compound  space group  system  method  remark  result
Hf2Si3C5  P3m1, no. 156  (11-20) biaxial strain, ε = +1%  DFT (PBEsol)  -  energy relative to the unstrained cell 3.007 meV/atom; mean in-plane stress, positive in tension 3.960 GPa
SnGe4  R3m  -1.2% biaxial strain in the (010) plane  GFN1-xTB (tight binding)  -  energy relative to the unstrained cell 2.506 meV/atom; mean in-plane stress, positive in tension -1.298 GPa
YInN2  C2/m, no. 12  uniaxially strained by -1% along [100]  MACE-MPA-0 (machine-learned potential)  -  energy relative to the unstrained cell 1.146 meV/atom; uniaxial stress, positive in tension -2.630 GPa
MnFeCo3Ni3  P-4m2  -1% biaxial strain in the (001) plane  MEAM (force field)  -  energy relative to the unstrained cell 1.818 meV/atom; mean in-plane stress, positive in tension -2.634 GPa
SnO (tin monoxide)  -  2D sheet, +6% in-plane biaxial strain  SevenNet-0 (machine-learned potential)  -  energy relative to the unstrained cell 51.18 meV/atom; mean in-plane stress, positive in tension 3.207 N/m
In3GaAs4  R3m, no. 160  (0001) biaxial strain, ε = +0.8%  DFT-LDA  -  energy relative to the unstrained cell 1.296 meV/atom; mean in-plane stress, positive in tension 1.009 GPa
ZrSe2 (zirconium diselenide)  P-3m1, no. 164  uniaxially strained by -3% along [11-20]  DFT-LDA  -  energy relative to the unstrained cell 7.721 meV/atom; uniaxial stress, positive in tension -3.279 GPa
Ba2ZrTiO6  Amm2, no. 38  (001) biaxial strain, ε = +1.5%  DFT (PBEsol)  -  energy relative to the unstrained cell 5.837 meV/atom; mean in-plane stress, positive in tension 4.424 GPa
ScAlO3 (scandium aluminate)  R3c, no. 161  +3.6% strain along [11-20], no Poisson relaxation  rigid-ion Morse (force field)  -  energy relative to the unstrained cell 15.46 meV/atom; uniaxial stress, positive in tension 13.22 GPa
EuGa4  I4/mmm, no. 139  (001) biaxial strain, ε = +4.5%  PET-OMat-S (machine-learned potential)  -  energy relative to the unstrained cell 19.67 meV/atom; mean in-plane stress, positive in tension 2.996 GPa
Li4Au2GaPb  R3m, no. 160  biaxially strained by -3% in the (10-10) plane, cell otherwise fixed  MACE-MPA-0 (machine-learned potential)  -  energy relative to the unstrained cell 12.35 meV/atom; mean in-plane stress, positive in tension -4.313 GPa
WMo2S6  Cm, no. 8  uniaxially strained by -1.5% along [010]  PBE+D3(BJ)  -  energy relative to the unstrained cell 2.943 meV/atom; uniaxial stress, positive in tension -3.562 GPa
Sn3C2Ge  P63mc, no. 186  (11-20) biaxial strain, ε = +3%  PET-OMAD-S (machine-learned potential)  -  energy relative to the unstrained cell 14.72 meV/atom; mean in-plane stress, positive in tension 3.912 GPa
MnFe4  I4/mmm  +2% biaxial strain in the (001) plane  MEAM (force field)  doubtful: it relaxed to a cell whose proportions differ from the given one's by over 8%  energy relative to the unstrained cell 2.434 meV/atom; mean in-plane stress, positive in tension 1.316 GPa
tetragonal PTO  P4mm, no. 99  biaxially strained by +1% in the (001) plane, cell otherwise fixed  PET-MAD-S 1.6 (machine-learned potential)  doubtful: it relaxed to a cell whose proportions differ from the given one's by over 8%  energy relative to the unstrained cell 2.442 meV/atom; mean in-plane stress, positive in tension 2.918 GPa
FeCo2Ni  P4/mmm, no. 123  biaxially strained by +3.6% in the (001) plane, cell otherwise fixed  SevenNet-0 (machine-learned potential)  -  energy relative to the unstrained cell 23.43 meV/atom; mean in-plane stress, positive in tension 5.890 GPa